Computed values

Formula	System	Functional	Remark	Result
clean α-Al2O3(0001) surface	O atom (bonded to H and C) of intact adsorbed HCOOH, surface coverage 0.73 nm⁻²	r²SCAN ΔSCF on r²SCAN+rVV10 geometries	at best metastable, as a reacted form is lower; less sure, as electrons probably drifted into a level that the hole pulls down	core-level O 1s binding energy (from the vacuum level of the adsorbate-free surface, calibrated to one measured line) 541.37 eV; core-level O 1s binding-energy shift (relative to the substrate's own line) 6.03 eV; final-state (screening) part of the O 1s shift (relative to the substrate's own line) 1.35 eV
a-SiO2 (4.1 OH/nm²)	O atom (in a molecule with no bond to the surface; bonded to C and Si) of intact adsorbed Si(nPr)(OMe)3, surface coverage 0.69 nm⁻²	PBEsol ΔSCF on r²SCAN+rVV10 geometries	its lab check passed, but had no case like this; one small patch, and a learned potential made the glass; the surface is metastable, as it has a lower form	core-level O 1s binding energy (from the vacuum level of the adsorbate-free surface, calibrated to one measured line) 537.95 eV; core-level O 1s binding-energy shift (relative to the substrate's own line) -0.21 eV
La-doped HfO2/SiO2 dielectric stack on the (001) surface of silicon	mean line of the regular O atoms inside the amorphous HfO2 in a stack	r²SCAN ΔSCF on HSE06 geometries	one small model of the interface; includes this model's interface dipole	core-level O 1s binding energy (from the valence band maximum of Si, calibrated to one measured line) 530.24 eV
a-HfO2 (6.7 OH/nm²)	O atom (bonded to C, and to Hf of the surface; accepting an H bond from O) of intact adsorbed acetylacetone (enol), surface coverage 0.84 nm⁻²	r²SCAN ΔSCF on r²SCAN+rVV10 geometries	its lab check passed, but had no case like this; one small patch, and a learned potential made the glass	core-level O 1s binding energy (from the vacuum level of the adsorbate-free surface, calibrated to one measured line) 536.91 eV; core-level O 1s binding-energy shift (relative to the substrate's own line) 2.57 eV; initial-state part of the O 1s shift (relative to the substrate's own line) 1.86 eV; final-state (screening) part of the O 1s shift (relative to the substrate's own line) 0.71 eV
a-InGaZnO4 (6.9 OH/nm²)	surface O atom (bonded to H and Zn, and to Al of the adsorbate; donating an H bond to O; 1.3 Å below the adsorbate-free surface's top heavy atom) beside reacted AlMe3 (split into C2H6Al (on O) and CH3 (on Ga)), surface coverage 0.86 nm⁻²	r²SCAN ΔSCF on r²SCAN+rVV10 geometries	its lab check passed, but had no case like this; one small patch, and a learned potential made the glass; the surface is metastable, as it has a lower form; other products may be lower	core-level O 1s binding energy (from the vacuum level of the adsorbate-free surface, calibrated to one measured line) 535.83 eV; core-level O 1s binding-energy shift (relative to the substrate's own line) 1.28 eV; initial-state part of the O 1s shift (relative to the substrate's own line) -0.02 eV; final-state (screening) part of the O 1s shift (relative to the substrate's own line) 1.30 eV
TiN(111)/orthorhombic Hf0.5Zr0.5O2/TiN(111) stack	O atom (bonded to 2 Ti at 2.12 to 2.32 Å and 2 Zr at 2.13 to 2.17 Å; 2.9 Å from the defect's centre; 1.6 Å into the orthorhombic Hf0.5Zr0.5O2 from the electrode's outer plane that the polarization points towards) at Al on Ti's site (in the electrode's outer plane that the polarization points towards) in a stack	PBEsol ΔSCF on r²SCAN geometries	atoms' shifts narrowly missed their lab check; one small model of the interface; includes a wider rearrangement of the stack; atoms move off their sites; the stack's own moments are left out; the oxide's binding energies are probably too high	core-level O 1s binding energy (from the Fermi level, calibrated to one measured line) 531.07 eV
bare NiAl (110) substrate	O atom (in CO; bonded to C) of reacted Mo(CO)6 (split into C5MoO5 (on Al and Ni) and CO (on Ni)), surface coverage 1.08 nm⁻²	r²SCAN ΔSCF on r²SCAN+rVV10 geometries	its lab check passed, but had no case like this; other products may be lower	core-level O 1s binding energy (from the Fermi level, calibrated to one measured line) 532.34 eV
TiN(001)/a-HfO2/TiN(001) MIM structure with 5.2 added oxygen atoms per nm²	O atom (bonded to 3 Hf at 2.05 to 2.09 Å; 4.1 Å into the amorphous HfO2 from the electrode's outer plane) in a stack	LAK ΔSCF on r²SCAN geometries	atoms' shifts narrowly missed their lab check; one small model of the interface; the stack has a lower, rebuilt form; the oxide's binding energies are probably too high	core-level O 1s binding energy (from the Fermi level, calibrated to one measured line) 529.90 eV
p(2×2)-O/Ir(111) (0.25 ML, fcc hollow)	surface O atom (bonded to H and 2 Ir; 0.4 Å above the adsorbate-free surface's top heavy atom) beside the adsorbed product of the step RuCp2 → C10H9Ru* + H* (RuCp2 dissociates at a C-H bond of a ring), surface coverage 0.98 nm⁻²	RPBE ΔSCF on r²SCAN+rVV10 geometries	its lab check passed, but had no case like this; the product may have lower forms	core-level O 1s binding energy (from the Fermi level, calibrated to one measured line) 530.39 eV
bare MgO (100) substrate	O atom (bonded to H and O, and to Mg of the surface; donating an H bond to O; one of 2 alike) of intact adsorbed H2O2, surface coverage 0.71 nm⁻²	PBEsol ΔSCF on r²SCAN+rVV10 geometries	less sure, as electrons probably drifted into a level that the hole pulls down	core-level O 1s binding energy (from the vacuum level of the adsorbate-free surface, calibrated to one measured line) 537.71 eV; core-level O 1s binding-energy shift (relative to the substrate's own line) 3.67 eV